First-principles data

monoclinic Sn3Ge2SiN8 in Pm, monoclinic, neutral missing N atom (v_N) (site 2 of 8), 28-atom simulation cell, with respect to the elemental phases by DFT (PBEsol) → E_f 1.11 eV
trigonal ordered PtS1.5Te0.5 in P3m1, trigonal, neutral S on the Te site (S_Te), 24-atom simulation cell, with respect to the elemental phases by SevenNet-0 (machine-learned potential) (remark: doubtful: it includes the strain energy of another functional's geometry) → E_f -0.52 eV
trigonal ordered WS0.5Se1.5 in P3m1, trigonal, neutral missing S atom (v_S), 24-atom simulation cell, with respect to the elemental phases by DFT (PBE) (remark: doubtful: it includes the strain energy of another functional's geometry) → E_f 3.30 eV
SbSeI in P21/c, neutral Se-on-I antisite, 36-atom cell, from the pure elements by PBE+D3(BJ) → E_f 1.61 eV
GeSe2, neutral Se-on-Ge antisite in a sheet, 36-atom cell, Se-rich by DFT (PBE) → E_f 1.44 eV
monoclinic ordered InP0.2As0.8 in Cm, monoclinic, neutral missing As atom (v_As) (site 1 of 4), 30-atom simulation cell, with respect to the elemental phases by DFT (PBEsol) (remark: doubtful) → E_f 2.37 eV
tetragonal PbSi4C5 in I-4, tetragonal, neutral missing C atom (v_C) (4-fold site), 30-atom simulation cell, with respect to the elemental phases by PET-OMat-S+D3(BJ) (machine-learned potential) → E_f 3.73 eV
tetragonal PbTiO3, neutral Pb on the Ti site (Pb_Ti), 30-atom simulation cell, with respect to the elemental phases by PW91 (remark: doubtful: it includes the strain energy of another functional's geometry) → E_f 8.23 eV